DFT results

| formula | symmetry | system | theory | conduction band minimum below the vacuum level [eV] |
|---|---|---|---|---|
| hexagonal ZnCaSi | P6₃/mmc, no. 194 | (11-20) slab, slab thickness = 10.4 Å | r²SCAN | 3.69 |
| rhombohedral Al₅PSb₄ | R3m, no. 160 | (11-20) slab, slab thickness = 4.3 Å | N12 | 3.40 |
| Cs2OsCl5Br | I4mm | (100) surface, 3.6 Å film | HSE06 | 4.40 |
| tetragonal RuSrPF | P4/nmm, no. 129 | (100) slab, slab thickness = 4.0 Å | PBEsol | 4.00 |
| orthorhombic Hg₂CdSe₂Te | Cmc2₁, no. 36 | (110) slab, slab thickness = 19.8 Å | sX-LDA | 4.98 |
| BiSb2GaTe6 | Cm | sheet, 1 layer | rVV10 | 4.63 |
| tetragonal Pb₄GeSe₅ | I4, no. 79 | (110) slab, slab thickness = 13.4 Å | LDA | 3.82 |
| rhombohedral Bi₂Se₃ | R-3c, no. 167 | (0001) slab, slab thickness = 9.7 Å | LDA | 4.24 |
| Rb2HOBr | P21/m | (010) surface, 8.8 Å film | HISS | 1.12 |
| Fr2Se | - | (110) film, about 15 Å thick | TM | 1.89 |
| orthorhombic HgCu₂GeSe₂Te₂ | Fmm2, no. 42 | (110) slab, slab thickness = 8.9 Å | HSE06 | 4.77 |
| tetragonal AuKTe₂ | P4/mbm, no. 127 | (100) slab, slab thickness = 8.0 Å | WC | 4.32 |
| rhombohedral HfBaAs₂ | R-3m, no. 166 | (11-20) slab, slab thickness = 4.0 Å | PBEsol | 2.98 |
| SrRhO6I | P312 | (11-20) surface, 10.4 Å film | r2SCAN+rVV10 | 4.66 |
| monoclinic Ti₂Ga₂O₇ | P2₁/c, no. 14 | (010) slab, slab thickness = 14.7 Å | PBEsol | 4.21 |
| monoclinic Ti₂Hf₃S₄Se₆ | Cm, no. 8 | 2D sheet, 2L | r²SCAN | 5.46 |